DFT results

Within r2SCAN, one additional Ar atom incorporated in an amorphous Ti$_{37}$Al$_{27}$C$_{36}$ matrix (in one cell, at the highest saddle of the easiest endless path, with nearby atoms Al 2.55, Al 2.60, Al 2.65, Al 2.85, Al 3.07, Al 3.11, Al 3.22, Ti 3.45, Ti 3.56 Å away) (remark: a learned potential made the glass) is found to have an AIM charge of Ar of -0.30 e, an approximate partial volume of Ar of 34.8 Å³ and a Δr$_{max}$ over all host atoms (found for Al) of 2.10 Å. Ar bound to the Si vacancy in trimolybdenum silicide in Pm$\bar{3}$n (Ar in 12-fold Mo coordination) was studied in r2SCAN, where its partial charge on argon from Bader analysis equals -0.33 e and its QTAIM atomic basin volume of Ar equals 13.8 Å³. Within r2SCAN, interstitial argon (Ar$_{\mathrm{i}}$) diffusion in tantalum in Im$\bar{3}$m (at the top of the highest barrier on the 3D diffusion pathway, 4 Ta neighboring Ar) is found to have a partial charge on argon from Bader analysis of -0.60 e and a QTAIM atomic basin volume of Ar of 13.8 Å³.